First-principles data

hydroxylated m-HfO2(-111) (2.3 terminal OH/nm², 2.3 bridging OH/nm²), reaction O-H* + Ru(EtCp)2 → O-Ru(EtCp)* + EtCpH (Ru(EtCp)2 = bis(ethylcyclopentadienyl)ruthenium) at a full inhibitor layer of (dimethylamino)trimethylsilane (bound by SiMe3(NMe2) + H* → SiC3H9* + C2H7N; 3.1 per nm²), less one molecule per cell,, in-plane cell area 1.31 nm², pressure of the gas 10 Pa by transition-state theory on HSE06-D3(BJ)//r2SCAN+rVV10 (remark: not checked against measurements; the reference layer relaxed to a lower form; with estimated vibrations) => Arrhenius Ea of the reaction from the adsorbed state at 250 °C 2.40 eV, log10 of the rate constant from the adsorbed state in s⁻¹ at 250 °C -10.0, decadic logarithm of the reaction probability per incident molecule at 250 °C -23.4
bare (0001) face of ruthenium, reaction [C4H9S]* + SiH(NMe2)3 → NMe2* + [C4H9S]SiH(NMe2)2 (SiH(NMe2)3 = tris(dimethylamino)silane) at a full inhibitor layer of butanethiol (bound by BuSH → C4H9S* + ½ H2; 5.7 per nm²), slab cell with a surface area of 1.57 nm² by r2SCAN+rVV10 (remark: not checked against measurements; from a constrained structure, not a true saddle) => ETS relative to the separated reactants 5.78 eV, surface reaction barrier starting from the adsorbed state 6.32 eV
bare (110) face of tungsten, HfCl4 adsorbed on a full inhibitor layer of FC6H4NH2 (bound by FC6H4NH2 → C6H5NF* + ½ H2; 2.7 per nm²), slab cell with a surface area of 1.48 nm² by transition-state theory on r2SCAN+rVV10 (remark: not checked against measurements; with estimated vibrations) => log10 A (s⁻¹), molecular desorption, 250 °C 18.3
bare TiN(100), reaction [C3H7O]* + Ru(tmm)(CO)3 → [C3H7O]Ru(tmm)(CO)2* + CO (Ru(tmm)(CO)3 = tricarbonyl(trimethylenemethane)ruthenium) at a full inhibitor layer of isopropanol (bound by iPrOH → C3H7O* + ½ H2; 5.0 per nm²), less one molecule per cell,, 1.78 nm² cell by r2SCAN+rVV10 (remark: not checked against measurements; from a constrained structure, not a true saddle; other bonds change too) => ETS relative to the separated reactants 2.97 eV